1. AbBcA BaCcB → AbBcA CbAaC sliding pathway of bilayer α-In2Se3 with its four-coordinate sides on the outside, +4% equibiaxial strain, bottom-up stacking notation, uppercase anions: optB86b-vdW (remark: the same calculation in r2SCAN+rVV10 missed its lab check; rough, as the gap is nearly or fully closed; sensitive to the choice of valence shells) shear domain wall width (Frenkel-Kontorova model) 2.62 nm
2. AP-stacked bilayer SnSe2 along the sliding path from AbC AcB to AbC BaC, +2% equibiaxial strain, bottom-up stacking notation, uppercase anions: r2SCAN+rVV10 (remark: this method missed its lab check) shear domain wall width (Frenkel-Kontorova model) 3.22 nm